Computed values

underdense amorphous InGaZnO4 of density 5.53 g/cm³, O atom (neighbours Ga at 1.91 Å (which has 5 O), Zn at 1.92 Å (4 O), In at 2.13 Å (5 O)), defect-free, quenched sample 2
functional: r2SCAN ΔSCF
remark: not checked against measurements; a learned potential made the glass
O 1s binding energy relative to the average for oxygen in the defect-free film: -0.57 eV